First-principles data

ZrNbGe2O8 (space group #71), at p = 5 GPa / DFT (r2SCAN) / lowest ω_opt(Γ) (< 0 if imaginary) 132.0 cm^-1